Relaxed structures from a DFT study of the reaction N-AlEt2* + N2H4 → N-AlEt(NHNH2)* + C2H6 (co-reactant's ligand exchange; following N-H* + AlEt3 → N-AlEt2* + C2H6; the grafted Al is bonded to one N and two NH2 of the surface) on β-Si3N4(0001) with 6.0 NH2 and 6.0 NH per nm²

They can include metastable forms, forms that only their symmetry keeps from distorting, and reference structures, such as a clean host or a free molecule. Many lattices were held, and may come from another functional. Learned potentials proposed many of the starting structures, and made any amorphous part.

A slab (1 Al, 2 C, 52 H, 71 N and 45 Si atoms), relaxed in r2SCAN+rVV10 with the first 60 atoms held:
171
Lattice="13.1581 0 0 -6.5791 11.3953 0 0 0 25" pbc="T T F"
H 10.907 0.976 6
H 6.859 1.361 6
H 1.971 1.461 6
H 4.328 4.775 6
H 0.28 5.159 6
H 8.55 5.26 6
H -2.251 8.573 6
H 6.859 8.958 6
H 1.971 9.058 6
H 4.546 1.866 6.36
H -0.657 2.727 6.36
H 9.268 3.005 6.359
H -2.033 5.664 6.36
H 5.922 6.525 6.36
H 2.69 6.803 6.359
H 4.546 9.463 6.36
H -0.657 10.323 6.36
H -3.89 10.602 6.359
N 8.772 0 7.197
Si 10.487 0.212 7.197
Si 7.731 1.378 7.197
Si 1.52 2.207 7.197
N -0.203 2.392 7.197
N 4.609 2.426 7.197
N 8.752 2.779 7.197
N 2.193 3.798 7.197
Si 3.908 4.011 7.197
Si 1.152 5.177 7.197
Si 8.099 6.006 7.197
N -1.97 6.225 7.197
N 6.376 6.19 7.197
N 2.173 6.577 7.197
N -4.386 7.597 7.197
Si -2.672 7.809 7.197
Si 7.731 8.975 7.197
Si 1.52 9.804 7.197
N -0.203 9.989 7.197
N 4.609 10.023 7.197
N -4.406 10.375 7.197
N 4.386 0 8.649
N 10.985 1.02 8.649
N 1.97 1.372 8.649
N 6.782 1.406 8.649
Si 5.059 1.591 8.649
Si -1.152 2.42 8.649
Si 9.251 3.586 8.649
N -2.193 3.798 8.649
N 4.406 4.818 8.649
N 0.203 5.205 8.649
N 8.549 5.171 8.649
Si -1.52 5.39 8.649
Si 5.427 6.218 8.649
Si 2.672 7.384 8.649
N 4.386 7.597 8.649
N -2.173 8.617 8.649
N 1.97 8.969 8.649
N 6.782 9.003 8.649
Si 5.059 9.188 8.649
Si -1.152 10.017 8.649
Si -3.908 11.183 8.649
Si 10.495 0.197 10.098
Si 7.741 1.384 10.092
Si 1.504 2.209 10.105
N -0.224 2.401 10.093
N 4.615 2.413 10.094
N 8.751 2.795 10.1
N 2.192 3.799 10.127
Si 3.912 4 10.102
Si 1.156 5.187 10.102
Si 8.085 6.005 10.104
N -1.962 6.215 10.1
N 6.361 6.186 10.097
N 2.186 6.581 10.089
N -4.382 7.595 10.135
Si -2.662 7.804 10.102
Si 7.74 8.984 10.101
Si 1.508 9.802 10.094
N -0.215 9.993 10.098
N 4.627 10.011 10.096
N -4.398 10.387 10.096
N 2.196 11.394 10.122
N 10.982 1.011 11.546
N 6.787 1.395 11.539
Si 5.069 1.576 11.543
Si -1.186 2.425 11.543
Si 2.675 7.393 11.546
N 1.976 8.967 11.527
N 1.947 1.38 11.56
Si 9.218 3.596 11.573
N 4.426 4.784 11.563
N 0.208 5.215 11.554
N 8.522 5.176 11.567
Si -1.51 5.395 11.568
Si 5.421 6.199 11.563
N 4.394 7.59 11.647
N -2.163 8.616 11.552
N 6.804 9.005 11.558
Si 5.084 9.179 11.556
Si -1.123 10.01 11.588
Si -3.909 11.203 11.553
N -2.189 11.391 11.643
N 10.936 3.812 11.663
N -0.199 2.441 12.92
N 4.569 2.429 12.947
N 2.179 6.503 12.919
N 4.597 10.05 12.94
N -4.39 10.312 12.927
Si 10.496 0.22 13.008
Si 7.724 1.289 12.979
Si 1.481 2.211 13.027
N 8.701 2.702 12.958
Si 3.892 4.006 13.02
Si 1.149 5.144 13.012
Si 8.118 6.017 13.028
N 6.424 6.222 12.951
N -1.995 6.282 12.964
Si -2.684 7.848 12.996
Si 7.725 8.968 13.026
Si 1.532 9.777 12.993
N -0.15 10.015 12.98
N 2.195 3.778 13.149
N -4.378 7.608 13.184
N 2.216 11.364 13.152
H 4.212 1.764 13.632
H 9.479 2.629 13.621
H -0.531 3.117 13.608
H -2.448 5.65 13.628
H 2.935 6.459 13.603
H 6.08 6.901 13.632
H 4.111 9.421 13.589
H -3.861 10.568 13.756
N 2.225 8.938 14.339
N 6.689 1.13 14.419
N 10.894 1.137 14.419
N 4.325 4.899 14.43
N 0.168 5.048 14.423
N 8.704 5.186 14.425
N 6.742 8.909 14.441
H 1.163 0.536 14.513
N 1.715 1.391 14.515
H 6.027 1.904 14.461
H 1.905 7.991 14.49
N -2.112 8.715 14.459
H 6.022 9.614 14.532
H 11.862 1.394 14.564
H 8.407 4.228 14.551
H 5.299 5.126 14.577
H -0.517 5.761 14.62
Al -0.908 10.456 14.633
H 2.679 1.101 14.715
H -1.501 8.076 14.966
H -2.889 8.942 15.092
H 7.281 1.179 15.246
H 2.184 9.462 15.202
N 4.196 0.075 15.265
H 10.476 0.788 15.273
H 3.866 4.609 15.282
H 0.609 4.679 15.254
H 8.636 5.714 15.286
H 7.256 8.78 15.304
H 4.537 0.877 15.799
N -3.306 10.723 16.104
H 0.443 8.874 16.254
C -0.039 9.856 16.347
H -4.129 11.298 16.28
H 1.794 11.064 16.471
H -0.89 9.664 17.024
H -2.882 10.534 17.011
C 0.909 10.816 17.075
H 6.993 0.375 17.299
H 1.284 10.43 18.031

A slab (1 Al, 2 C, 52 H, 71 N and 45 Si atoms), relaxed in r2SCAN+rVV10 with the first 60 atoms held:
171
Lattice="13.1581 0 0 -6.5791 11.3953 0 0 0 25" pbc="T T F"
H 10.907 0.976 6
H 6.859 1.361 6
H 1.971 1.461 6
H 4.328 4.775 6
H 0.28 5.159 6
H 8.55 5.26 6
H -2.251 8.573 6
H 6.859 8.958 6
H 1.971 9.058 6
H 4.546 1.866 6.36
H -0.657 2.727 6.36
H 9.268 3.005 6.359
H -2.033 5.664 6.36
H 5.922 6.525 6.36
H 2.69 6.803 6.359
H 4.546 9.463 6.36
H -0.657 10.323 6.36
H -3.89 10.602 6.359
N 8.772 0 7.197
Si 10.487 0.212 7.197
Si 7.731 1.378 7.197
Si 1.52 2.207 7.197
N -0.203 2.392 7.197
N 4.609 2.426 7.197
N 8.752 2.779 7.197
N 2.193 3.798 7.197
Si 3.908 4.011 7.197
Si 1.152 5.177 7.197
Si 8.099 6.006 7.197
N -1.97 6.225 7.197
N 6.376 6.19 7.197
N 2.173 6.577 7.197
N -4.386 7.597 7.197
Si -2.672 7.809 7.197
Si 7.731 8.975 7.197
Si 1.52 9.804 7.197
N -0.203 9.989 7.197
N 4.609 10.023 7.197
N -4.406 10.375 7.197
N 4.386 0 8.649
N 10.985 1.02 8.649
N 1.97 1.372 8.649
N 6.782 1.406 8.649
Si 5.059 1.591 8.649
Si -1.152 2.42 8.649
Si 9.251 3.586 8.649
N -2.193 3.798 8.649
N 4.406 4.818 8.649
N 0.203 5.205 8.649
N 8.549 5.171 8.649
Si -1.52 5.39 8.649
Si 5.427 6.218 8.649
Si 2.672 7.384 8.649
N 4.386 7.597 8.649
N -2.173 8.617 8.649
N 1.97 8.969 8.649
N 6.782 9.003 8.649
Si 5.059 9.188 8.649
Si -1.152 10.017 8.649
Si -3.908 11.183 8.649
Si 10.494 0.197 10.098
Si 7.74 1.384 10.093
Si 1.504 2.209 10.104
N -0.224 2.401 10.093
N 4.615 2.413 10.093
N 8.75 2.795 10.1
N 2.192 3.799 10.127
Si 3.912 4 10.102
Si 1.156 5.187 10.101
Si 8.086 6.005 10.105
N -1.963 6.215 10.1
N 6.362 6.186 10.096
N 2.186 6.581 10.088
N -4.381 7.595 10.136
Si -2.661 7.804 10.103
Si 7.74 8.984 10.102
Si 1.507 9.802 10.094
N -0.216 9.993 10.099
N 4.627 10.011 10.095
N -4.397 10.386 10.095
N 2.195 11.393 10.122
N 10.98 1.011 11.546
N 6.787 1.394 11.542
Si 5.069 1.575 11.542
Si -1.187 2.424 11.542
Si 2.675 7.393 11.545
N 1.973 8.966 11.526
N 1.946 1.379 11.558
Si 9.218 3.595 11.574
N 4.428 4.784 11.563
N 0.207 5.214 11.553
N 8.522 5.177 11.568
Si -1.51 5.393 11.567
Si 5.422 6.199 11.563
N 4.394 7.59 11.646
N -2.161 8.615 11.556
N 6.805 9.006 11.559
Si 5.084 9.18 11.556
Si -1.123 10.01 11.592
Si -3.908 11.202 11.551
N -2.189 11.39 11.642
N 10.936 3.81 11.661
N -0.199 2.441 12.918
N 4.567 2.428 12.945
N 2.183 6.497 12.914
N 4.594 10.05 12.939
N -4.388 10.312 12.926
Si 10.493 0.219 13.008
Si 7.72 1.291 12.985
Si 1.482 2.212 13.022
N 8.702 2.701 12.959
Si 3.893 4.005 13.019
Si 1.149 5.142 13.01
Si 8.119 6.018 13.028
N 6.426 6.225 12.951
N -1.995 6.277 12.964
Si -2.679 7.844 13
Si 7.728 8.969 13.026
Si 1.532 9.776 12.994
N -0.151 10.016 12.987
N 2.196 3.777 13.149
N -4.374 7.608 13.187
N 2.213 11.364 13.157
H 4.216 1.762 13.632
H 9.479 2.629 13.621
H -0.53 3.116 13.607
H -2.45 5.644 13.626
H 2.942 6.448 13.595
H 6.082 6.906 13.63
H 4.103 9.419 13.584
H -3.843 10.556 13.748
N 2.232 8.92 14.323
N 6.681 1.145 14.423
N 10.896 1.136 14.419
N 4.327 4.899 14.428
N 0.169 5.048 14.422
N 8.704 5.186 14.426
N 6.742 8.911 14.439
H 1.167 0.528 14.487
N 1.714 1.386 14.508
H 6.029 1.927 14.467
H 8.406 4.228 14.55
H 1.922 7.967 14.454
N -2.1 8.697 14.473
H 6.018 9.612 14.525
H 11.864 1.392 14.558
H 5.3 5.13 14.573
H -0.521 5.756 14.615
Al -0.906 10.437 14.648
H 2.678 1.098 14.701
H -1.494 8.046 14.971
H -2.879 8.924 15.104
H 2.194 9.422 15.199
N 4.179 0.032 15.266
H 10.485 0.778 15.273
H 7.27 1.178 15.254
H 3.869 4.61 15.282
H 0.61 4.682 15.254
H 8.632 5.713 15.287
H 7.255 8.788 15.303
H 4.487 0.844 15.803
N -3.364 10.686 16.063
H -4.209 11.246 16.162
H 0.444 8.893 16.299
C 0.126 9.945 16.315
H 1.07 10.514 16.338
H -3 10.543 17.003
C -0.59 10.201 17.649
H -0.991 11.221 17.714
H -1.432 9.512 17.79
H 0.062 10.065 18.52

A slab (1 Al, 2 C, 52 H, 71 N and 45 Si atoms), relaxed in r2SCAN+rVV10 with the first 60 atoms held:
171
Lattice="13.1581 0 0 -6.5791 11.3953 0 0 0 25" pbc="T T F"
H 10.907 0.976 6
H 6.859 1.361 6
H 1.971 1.461 6
H 4.328 4.775 6
H 0.28 5.159 6
H 8.55 5.26 6
H -2.251 8.573 6
H 6.859 8.958 6
H 1.971 9.058 6
H 4.546 1.866 6.36
H -0.657 2.727 6.36
H 9.268 3.005 6.359
H -2.033 5.664 6.36
H 5.922 6.525 6.36
H 2.69 6.803 6.359
H 4.546 9.463 6.36
H -0.657 10.323 6.36
H -3.89 10.602 6.359
N 8.772 0 7.197
Si 10.487 0.212 7.197
Si 7.731 1.378 7.197
Si 1.52 2.207 7.197
N -0.203 2.392 7.197
N 4.609 2.426 7.197
N 8.752 2.779 7.197
N 2.193 3.798 7.197
Si 3.908 4.011 7.197
Si 1.152 5.177 7.197
Si 8.099 6.006 7.197
N -1.97 6.225 7.197
N 6.376 6.19 7.197
N 2.173 6.577 7.197
N -4.386 7.597 7.197
Si -2.672 7.809 7.197
Si 7.731 8.975 7.197
Si 1.52 9.804 7.197
N -0.203 9.989 7.197
N 4.609 10.023 7.197
N -4.406 10.375 7.197
N 4.386 0 8.649
N 10.985 1.02 8.649
N 1.97 1.372 8.649
N 6.782 1.406 8.649
Si 5.059 1.591 8.649
Si -1.152 2.42 8.649
Si 9.251 3.586 8.649
N -2.193 3.798 8.649
N 4.406 4.818 8.649
N 0.203 5.205 8.649
N 8.549 5.171 8.649
Si -1.52 5.39 8.649
Si 5.427 6.218 8.649
Si 2.672 7.384 8.649
N 4.386 7.597 8.649
N -2.173 8.617 8.649
N 1.97 8.969 8.649
N 6.782 9.003 8.649
Si 5.059 9.188 8.649
Si -1.152 10.017 8.649
Si -3.908 11.183 8.649
N 8.773 -0.001 10.123
Si 10.493 0.194 10.098
Si 7.736 1.384 10.096
Si 1.504 2.209 10.102
N -0.223 2.397 10.092
N 4.613 2.414 10.091
N 8.743 2.796 10.099
N 2.193 3.8 10.135
Si 3.915 4.002 10.102
Si 1.157 5.19 10.1
Si 8.089 6.008 10.104
N -1.967 6.213 10.094
N 6.364 6.19 10.093
N 2.188 6.582 10.089
N -4.382 7.598 10.137
Si -2.661 7.805 10.108
Si 7.74 8.988 10.106
Si 1.506 9.803 10.095
N -0.216 9.991 10.098
N 4.631 10.011 10.097
N -4.4 10.391 10.097
N 10.982 1.004 11.548
N 6.781 1.4 11.544
Si 5.063 1.575 11.543
Si -1.192 2.417 11.536
N 0.202 5.219 11.55
Si -1.519 5.376 11.549
Si 2.684 7.401 11.541
N 1.981 8.971 11.526
N 1.946 1.381 11.564
Si 9.208 3.593 11.574
N 10.928 3.797 11.645
N 4.43 4.794 11.559
N 8.523 5.181 11.569
Si 5.429 6.208 11.56
N 4.401 7.597 11.644
N -2.156 8.606 11.567
N 6.815 9.02 11.571
Si 5.093 9.186 11.562
Si -1.125 10.009 11.59
Si -3.911 11.197 11.559
N -2.193 11.389 11.635
N 4.541 2.433 12.936
N -0.195 2.461 12.907
N -2.017 6.232 12.944
N 6.435 6.242 12.946
N 2.191 6.508 12.912
N 4.59 10.05 12.946
Si 10.485 0.218 13.01
Si 7.705 1.292 12.997
Si 1.488 2.239 12.998
N 8.693 2.701 12.961
Si 3.893 4.021 13.013
Si 1.143 5.166 13.003
Si 8.128 6.034 13.027
Si -2.651 7.815 13.015
Si 7.752 8.992 13.039
Si 1.53 9.778 12.993
N -0.147 10.012 12.973
N -4.389 10.352 12.958
N 2.189 3.804 13.161
N -4.355 7.623 13.199
N 2.207 11.368 13.163
H 4.06 1.797 13.569
H 9.468 2.636 13.626
H -0.535 3.128 13.6
H -2.491 5.602 13.596
H 2.955 6.444 13.587
H 6.095 6.935 13.615
H 4.109 9.419 13.595
H -3.702 10.548 13.721
N 2.201 8.921 14.339
N 6.648 1.128 14.413
N 10.903 1.14 14.415
N 4.34 4.92 14.416
N 0.156 5.088 14.421
N 8.704 5.192 14.422
H 1.916 7.956 14.433
N 6.754 8.902 14.444
H 11.883 1.359 14.542
N 1.879 1.458 14.491
H 5.957 1.876 14.456
H 5.319 5.152 14.528
H -0.587 5.765 14.514
N -1.966 8.545 14.491
H 1.489 0.526 14.573
H 8.392 4.239 14.553
H 6.029 9.596 14.567
Al -0.9 10.377 14.643
H -1.317 7.865 14.882
H 3.798 0.701 15.111
N -2.541 11.114 15.076
H -2.675 8.744 15.212
H 2.096 9.408 15.218
H 10.494 0.786 15.271
H 7.2 1.153 15.268
H 1.585 2.028 15.277
H 3.934 4.589 15.282
H 0.662 4.965 15.289
H 8.669 5.721 15.284
H 7.23 8.675 15.306
H -4.272 10.635 16.006
N -3.28 10.415 16.096
H 0.526 7.946 16.36
C 0.067 10.091 16.383
H 1.098 10.479 16.383
C 0.05 8.692 17.01
H -2.998 10.726 17.026
H -0.46 10.777 17.07
H -0.978 8.352 17.181
H 0.562 8.636 17.979

A slab (1 Al, 2 C, 52 H, 71 N and 45 Si atoms), relaxed in r2SCAN+rVV10 with the first 60 atoms held:
171
Lattice="13.1581 0 0 -6.5791 11.3953 0 0 0 25" pbc="T T F"
H 10.907 0.976 6
H 6.859 1.361 6
H 1.971 1.461 6
H 4.328 4.775 6
H 0.28 5.159 6
H 8.55 5.26 6
H -2.251 8.573 6
H 6.859 8.958 6
H 1.971 9.058 6
H 4.546 1.866 6.36
H -0.657 2.727 6.36
H 9.268 3.005 6.359
H -2.033 5.664 6.36
H 5.922 6.525 6.36
H 2.69 6.803 6.359
H 4.546 9.463 6.36
H -0.657 10.323 6.36
H -3.89 10.602 6.359
N 8.772 0 7.197
Si 10.487 0.212 7.197
Si 7.731 1.378 7.197
Si 1.52 2.207 7.197
N -0.203 2.392 7.197
N 4.609 2.426 7.197
N 8.752 2.779 7.197
N 2.193 3.798 7.197
Si 3.908 4.011 7.197
Si 1.152 5.177 7.197
Si 8.099 6.006 7.197
N -1.97 6.225 7.197
N 6.376 6.19 7.197
N 2.173 6.577 7.197
N -4.386 7.597 7.197
Si -2.672 7.809 7.197
Si 7.731 8.975 7.197
Si 1.52 9.804 7.197
N -0.203 9.989 7.197
N 4.609 10.023 7.197
N -4.406 10.375 7.197
N 4.386 0 8.649
N 10.985 1.02 8.649
N 1.97 1.372 8.649
N 6.782 1.406 8.649
Si 5.059 1.591 8.649
Si -1.152 2.42 8.649
Si 9.251 3.586 8.649
N -2.193 3.798 8.649
N 4.406 4.818 8.649
N 0.203 5.205 8.649
N 8.549 5.171 8.649
Si -1.52 5.39 8.649
Si 5.427 6.218 8.649
Si 2.672 7.384 8.649
N 4.386 7.597 8.649
N -2.173 8.617 8.649
N 1.97 8.969 8.649
N 6.782 9.003 8.649
Si 5.059 9.188 8.649
Si -1.152 10.017 8.649
Si -3.908 11.183 8.649
Si 10.495 0.197 10.099
Si 7.741 1.384 10.092
Si 1.504 2.209 10.105
N -0.224 2.401 10.093
N 4.615 2.413 10.094
N 8.751 2.795 10.1
N 2.192 3.799 10.127
Si 3.912 4 10.102
Si 1.156 5.187 10.101
Si 8.086 6.005 10.104
N -1.962 6.215 10.1
N 6.361 6.186 10.097
N 2.186 6.581 10.088
N -4.382 7.595 10.134
Si -2.661 7.804 10.102
Si 7.741 8.984 10.101
Si 1.508 9.802 10.094
N -0.215 9.993 10.098
N 4.627 10.01 10.095
N -4.397 10.387 10.096
N 2.196 11.394 10.122
N 10.982 1.012 11.546
N 6.787 1.393 11.54
Si 5.069 1.576 11.543
Si -1.186 2.425 11.543
Si 2.675 7.393 11.546
N 1.976 8.967 11.526
N 1.947 1.38 11.56
Si 9.218 3.596 11.574
N 4.425 4.784 11.563
N 0.208 5.214 11.554
N 8.522 5.177 11.568
Si -1.51 5.396 11.568
Si 5.422 6.198 11.563
N 4.394 7.589 11.647
N -2.164 8.617 11.551
N 6.804 9.004 11.557
Si 5.084 9.178 11.555
Si -1.123 10.01 11.588
Si -3.909 11.203 11.553
N -2.189 11.391 11.644
N 10.936 3.812 11.664
N -0.199 2.441 12.921
N 4.571 2.429 12.947
N 2.179 6.503 12.918
N 4.598 10.05 12.939
N -4.391 10.312 12.927
Si 10.496 0.219 13.008
Si 7.724 1.289 12.98
Si 1.482 2.211 13.026
N 8.701 2.702 12.959
Si 3.893 4.005 13.02
Si 1.15 5.144 13.011
Si 8.118 6.016 13.028
N 6.424 6.22 12.951
N -1.994 6.284 12.964
Si -2.685 7.848 12.995
Si 7.724 8.968 13.025
Si 1.533 9.776 12.992
N -0.149 10.014 12.98
N 2.196 3.778 13.148
N -4.379 7.607 13.184
N 2.217 11.363 13.152
H 4.216 1.764 13.635
H 9.477 2.63 13.622
H -0.53 3.118 13.608
H -2.446 5.651 13.628
H 2.935 6.46 13.603
H 6.078 6.897 13.632
H 4.116 9.42 13.589
H -3.865 10.57 13.756
N 2.224 8.935 14.338
N 6.693 1.126 14.421
N 10.896 1.134 14.42
N 4.325 4.898 14.431
N 0.169 5.049 14.423
N 8.704 5.189 14.427
N 6.743 8.909 14.442
H 1.161 0.539 14.516
N 1.717 1.391 14.515
H 6.034 1.903 14.473
H 1.901 7.99 14.49
N -2.116 8.718 14.458
H 6.029 9.617 14.543
H 11.863 1.393 14.564
H 8.407 4.232 14.562
H 5.299 5.119 14.582
H -0.51 5.767 14.621
Al -0.907 10.454 14.633
H 2.681 1.097 14.712
H -1.511 8.077 14.971
H -2.894 8.949 15.088
H 7.289 1.166 15.246
H 2.186 9.461 15.2
N 4.198 0.076 15.266
H 10.479 0.783 15.273
H 3.861 4.607 15.281
H 0.615 4.684 15.253
H 8.649 5.722 15.285
H 7.256 8.763 15.302
H 4.538 0.879 15.797
N -3.304 10.726 16.106
H 0.429 8.856 16.245
C -0.037 9.845 16.343
H -4.128 11.3 16.28
H 1.815 11.025 16.467
H -0.889 9.664 17.023
H -2.88 10.539 17.014
C 0.928 10.786 17.073
H 7.029 0.351 17.305
H 1.3 10.389 18.025

A slab (1 Al, 2 C, 52 H, 71 N and 45 Si atoms), relaxed in r2SCAN+rVV10 with the first 60 atoms held:
171
Lattice="13.1581 0 0 -6.5791 11.3953 0 0 0 25" pbc="T T F"
H 10.907 0.976 6
H 6.859 1.361 6
H 1.971 1.461 6
H 4.328 4.775 6
H 0.28 5.159 6
H 8.55 5.26 6
H -2.251 8.573 6
H 6.859 8.958 6
H 1.971 9.058 6
H 4.546 1.866 6.36
H -0.657 2.727 6.36
H 9.268 3.005 6.359
H -2.033 5.664 6.36
H 5.922 6.525 6.36
H 2.69 6.803 6.359
H 4.546 9.463 6.36
H -0.657 10.323 6.36
H -3.89 10.602 6.359
N 8.772 0 7.197
Si 10.487 0.212 7.197
Si 7.731 1.378 7.197
Si 1.52 2.207 7.197
N -0.203 2.392 7.197
N 4.609 2.426 7.197
N 8.752 2.779 7.197
N 2.193 3.798 7.197
Si 3.908 4.011 7.197
Si 1.152 5.177 7.197
Si 8.099 6.006 7.197
N -1.97 6.225 7.197
N 6.376 6.19 7.197
N 2.173 6.577 7.197
N -4.386 7.597 7.197
Si -2.672 7.809 7.197
Si 7.731 8.975 7.197
Si 1.52 9.804 7.197
N -0.203 9.989 7.197
N 4.609 10.023 7.197
N -4.406 10.375 7.197
N 4.386 0 8.649
N 10.985 1.02 8.649
N 1.97 1.372 8.649
N 6.782 1.406 8.649
Si 5.059 1.591 8.649
Si -1.152 2.42 8.649
Si 9.251 3.586 8.649
N -2.193 3.798 8.649
N 4.406 4.818 8.649
N 0.203 5.205 8.649
N 8.549 5.171 8.649
Si -1.52 5.39 8.649
Si 5.427 6.218 8.649
Si 2.672 7.384 8.649
N 4.386 7.597 8.649
N -2.173 8.617 8.649
N 1.97 8.969 8.649
N 6.782 9.003 8.649
Si 5.059 9.188 8.649
Si -1.152 10.017 8.649
Si -3.908 11.183 8.649
Si 10.492 0.195 10.096
Si 7.738 1.383 10.093
Si 1.503 2.209 10.102
N -0.222 2.401 10.088
N 4.613 2.41 10.096
N 8.745 2.795 10.097
N 2.193 3.798 10.134
Si 3.914 3.999 10.104
Si 1.157 5.188 10.101
Si 8.087 6.007 10.104
N -1.962 6.216 10.095
N 6.363 6.188 10.094
N 2.188 6.58 10.087
N -4.38 7.597 10.137
Si -2.659 7.806 10.104
Si 7.741 8.986 10.103
Si 1.503 9.802 10.095
N -0.22 9.994 10.108
N 4.628 10.011 10.095
N -4.394 10.388 10.1
N 2.194 11.393 10.115
N 10.983 1.01 11.539
N 6.787 1.396 11.544
Si -1.192 2.423 11.53
Si 2.678 7.396 11.542
N 1.97 8.964 11.523
N 1.943 1.377 11.56
Si 5.07 1.578 11.552
Si 9.215 3.597 11.568
N 10.932 3.806 11.642
N 4.424 4.79 11.561
N 0.207 5.218 11.553
N 8.521 5.18 11.567
Si -1.513 5.384 11.553
Si 5.422 6.204 11.559
N 4.396 7.595 11.642
N -2.161 8.611 11.562
N 6.809 9.013 11.561
Si 5.087 9.184 11.558
Si -1.118 10.006 11.614
Si -3.906 11.202 11.558
N -2.189 11.39 11.667
N 4.57 2.439 12.948
N -0.198 2.462 12.899
N -2.015 6.25 12.946
N 6.426 6.232 12.945
N 2.194 6.496 12.911
N 4.603 10.053 12.94
N -4.406 10.332 12.944
Si 10.495 0.218 13
Si 7.731 1.295 12.982
Si 1.479 2.221 13.004
N 8.708 2.707 12.955
Si 3.895 4.014 13.021
Si 1.147 5.153 13.009
Si 8.118 6.02 13.028
Si -2.675 7.823 12.998
Si 7.725 8.97 13.033
Si 1.539 9.774 12.997
N -0.151 10.002 13.016
N 2.218 11.365 13.128
N 2.191 3.785 13.175
N -4.373 7.613 13.199
H 4.133 1.8 13.611
H 9.485 2.635 13.617
H -0.538 3.12 13.6
H -2.475 5.618 13.606
H 2.959 6.434 13.586
H 6.08 6.916 13.62
H 4.1 9.432 13.589
H -3.794 10.515 13.733
N 2.273 8.941 14.322
N 6.727 1.128 14.432
N 10.897 1.139 14.41
N 4.335 4.918 14.424
N 0.153 5.082 14.42
N 8.696 5.184 14.424
H 2.003 7.972 14.428
N 6.735 8.895 14.438
N 1.857 1.398 14.454
H 11.874 1.366 14.547
H 6.042 1.875 14.533
H 8.4 4.225 14.547
H 5.314 5.14 14.544
H -0.564 5.783 14.536
N -2.057 8.638 14.46
H 1.443 0.494 14.631
H 6.007 9.585 14.561
Al -0.847 10.511 14.703
H -1.259 8.098 14.791
H 3.776 0.843 15.161
H -2.747 8.593 15.207
H 2.076 9.45 15.183
H 10.492 0.765 15.26
H 7.328 1.128 15.255
H 1.872 1.965 15.29
H 3.921 4.591 15.287
H 0.64 4.891 15.285
H 8.643 5.705 15.29
H 7.185 8.641 15.305
C 4.321 0.084 15.717
H -4.03 10.198 15.875
H 0.494 8.891 16.124
N 0.226 9.868 16.098
H 4.943 0.661 16.422
C -3.278 10.67 16.523
H -2.812 9.856 17.096
H -3.842 11.275 17.245
N 0.066 10.255 17.482
H -0.88 10.586 17.643
H 0.675 11.048 17.667
